{"formula": "GaN₂SSc₄", "sg": "P-6m2, hexagonal", "xc": "r²SCAN", "reflectivity (450 nm) [%]": 37, "reflectivity (550 nm) [%]": 40, "reflectivity (633 nm) [%]": 38, "reflectivity (650 nm) [%]": 38}
{"formula": "intermetallic Sc₃RuZn₈", "sg": "R3m, rhombohedral", "xc": "r²SCAN", "reflectivity (450 nm) [%]": 49, "reflectivity (550 nm) [%]": 52, "reflectivity (633 nm) [%]": 55, "reflectivity (650 nm) [%]": 54}
{"formula": "Pt3ZnB", "sg": "R-3m", "xc": "r²SCAN", "reflectivity (450 nm) [%]": 58, "reflectivity (550 nm) [%]": 58, "reflectivity (633 nm) [%]": 58, "reflectivity (650 nm) [%]": 58}
{"formula": "Ti2Ni3Zn", "sg": "P4/mmm", "xc": "r²SCAN", "reflectivity (450 nm) [%]": 50, "reflectivity (550 nm) [%]": 46, "reflectivity (633 nm) [%]": 42, "reflectivity (650 nm) [%]": 43}
{"formula": "intermetallic Au₃In", "sg": "P6₃/mmc, hexagonal", "xc": "r²SCAN", "reflectivity (450 nm) [%]": 59, "reflectivity (550 nm) [%]": 61, "reflectivity (633 nm) [%]": 61, "reflectivity (650 nm) [%]": 63}
{"formula": "YAgAuZn", "sg": "F-43m", "xc": "r²SCAN", "reflectivity (450 nm) [%]": 35, "reflectivity (550 nm) [%]": 65, "reflectivity (633 nm) [%]": 73, "reflectivity (650 nm) [%]": 74}
{"formula": "Mg5Ag2In2", "sg": "Cmce", "xc": "r²SCAN", "reflectivity (450 nm) [%]": 85, "reflectivity (550 nm) [%]": 85, "reflectivity (633 nm) [%]": 85, "reflectivity (650 nm) [%]": 84}
{"formula": "strontium rhodium arsenide (Sr₃Rh₄As₄)", "sg": "Pmmm, orthorhombic", "xc": "r²SCAN", "reflectivity (450 nm) [%]": 45, "reflectivity (550 nm) [%]": 52, "reflectivity (633 nm) [%]": 51, "reflectivity (650 nm) [%]": 51}